Calculated properties

* splitting of an adsorbed N₂H₄ molecule into 2 NH₂ adspecies on Ru(101̄1): r2SCAN+rVV10//rev-vdW-DF2 (remark: the same calculation in rev-vdW-DF2 missed its lab check) energy barrier for the surface reaction from the adsorbed initial state 0.44 eV, apparent activation energy relative to the gas-phase reactant -1.56 eV
* parallel heterobilayer of ZrSe₂ on GaSe with AbbA BcA stacking, stacking written from the bottom layer up, anion sites capitalized, lattice mismatch fully accommodated by strain: optB86b-vdW (remark: not checked against measurements) electrostatic potential of the top vacuum region relative to the bottom one -103.3 mV, wavenumber of the rigid-layer shear mode 15.1 cm-1, interlayer breathing mode frequency in the rigid-layer approximation 29.8 cm-1
* krypton–xenon neutral-atom pair in isolation, pair energy minus the sum of the isolated-atom energies, lowest state found: scalar-relativistic r2SCAN (remark: this method missed its lab check on noble gases' repulsion below 80 eV) energy relative to the separated atoms at R = 0.3 Å 11288.3 eV, energy relative to the separated atoms at R = 0.35 Å 7719.2 eV, energy relative to the separated atoms at R = 0.4 Å 5327.3 eV, energy relative to the separated atoms at R = 0.45 Å 3784.1 eV, energy relative to the separated atoms at R = 0.5 Å 2788.1 eV, energy relative to the separated atoms at R = 0.6 Å 1625.6 eV
* diffusion of the Al interstitial or interstitialcy along the Σ7 (321)[-111] symmetric tilt grain boundary in diamond-cubic Si, charge +1: DD-PBE0 (remark: not checked against measurements; no finite-size charge correction; not relaxed in its magnetic state) lowest-direction migration energy relative to bulk -0.48 eV
* amorphous InGaZnO₄ cooled from the melt at 270 K/ps, Zn atom (bonded to 4 O; 2.90 Å from the defect) at interstitial H (charge -1; as a hydroxyl; nearest metals Ga at 2.5 Å, Ga at 2.6 Å, Zn at 2.6 Å, Ga at 2.8 Å and Zn at 2.9 Å): LAK on r2SCAN geometries (remark: such values missed their lab check; a learned potential made the glass; it may ionize in a larger cell; metals trap two of the electrons, and in HSE06 such forms are almost never as stable as charge +1) ⁶⁷Zn quadrupolar coupling constant C_Q 23.6 MHz
* gas-phase reaction TiCl4 + NH3 → TiCl3(NH2) + HCl: transition-state theory on ωB97M-V//PBE0-D3(BJ) (remark: not checked against measurements; the barrier from the reactants' complex may be much higher) log10 k_eff (s⁻¹) per molecule at 100 Pa co-reactant pressure and 200 °C -5.7, log10 k_eff (s⁻¹) per molecule at 100 Pa co-reactant pressure and 300 °C -4.1, log10 k_eff (s⁻¹) per molecule at 100 Pa co-reactant pressure and 400 °C -3.0
* Heusler AlHfNi₂: LAK (remark: not checked against measurements) AFS (sum of spin-up and spin-down) 31.3 Å⁻², Fermi velocity averaged over the Fermi surface 4.21 ×10⁵ m/s, density of states at the Fermi level 0.668 states/(eV atom)
* a-SiO₂, reaction Si-O + H2 → Si-H + H-O of one molecule with one Si-O bond, for one representative 1.63 Å Si–O bond, attacked Si coordinated by 4 O, leaving O by 2 Si, Si–O–Si angle 142°: PBE0-D3(BJ) on r2SCAN+rVV10 geometries (remark: barely checked against measurements; a learned potential made the glass; probably about 0.2 eV too low, to judge by coupled cluster on molecules) transition state energy ETS (referenced to the free gas and pristine glass) 2.63 eV, reaction barrier measured from the molecule's most stable state beside the bond 2.77 eV